First-principles data

Within r2SCAN+rVV10, the etch step (*Si)3Si(CH3) + HF(g) → (*Si)3SiF + CH4(g) (HF replacing CH3) on fully CH₃-capped Si(111) (1:1 ratio of CH₃ to top-layer Si) (computational cell spanning 1.15 nm² in the surface plane) (remark: not checked against measurements) is found to have an energy change on adsorption of the intact reactant (negative if bound) of -0.16 eV, a ΔE (separated reactants → separated products) of -1.43 eV, a ΔE_rxn from isolated reactants to adsorbed products (before desorption) of -1.54 eV and a desorption energy E_des of the volatile product of 0.11 eV.
The reaction O-H* + Si(nPr)(OMe)3 → O-Si(OMe)3* + C3H8 (first ligand exchange) on alpha-cristobalite SiO₂ (101) surface, single silanol coverage 4.9 /nm² (cell cross-section 1.63 nm² parallel to the surface) was studied in ωB97M-V//r2SCAN+rVV10 (remark: not checked against measurements), where its energy of adsorption before reaction, with negative values for bound states equals -1.16 eV, its ΔE_rxn from the separated reactants to the separated products equals -1.96 eV, its energy change from the separated reactants to the separated products, at the energetically preferred site found equals -2.10 eV, its energy of reaction from isolated reactants to adsorbed products, before any product desorbs equals -2.11 eV and its desorption energy E_des (gaseous product) equals 0.15 eV.